First-principles data

Calculations on Sr on Ag's site in AgCuCdGeSe4 (I-4) with HSE06 hybrid DFT (remark: further charges may be stable) yield a (+1/0) thermodynamic transition level above the valence band edge of 0.81 eV and a (+1/0) thermodynamic transition level below the conduction band edge of 0.00 eV. With r2SCAN meta-GGA, we obtain for a gallium interstitial next to gallium-site manganese in GaN (gallium(III) nitride) (remark: Mn_Ga–Ga_i(+1) has rearranged away from the named sites; Mn_Ga–Ga_i(0) has rearranged away from the named sites; at or just beyond a band edge in HSE06) a (+1/0) thermodynamic transition level above the valence band edge of 2.49 eV.